Task: estimate the r²SCAN+U and HSE06 result for BiMnVO<sub>5</sub> (space group #2).
Answer: high-frequency dielectric constant 4.52, ionic contribution to the dielectric constant 11.7, optical refractive index 2.13, optical birefringence 0.166, sub-gap reflectivity R 0.130 and electronic polarizability volume 14.6 Å³ per formula unit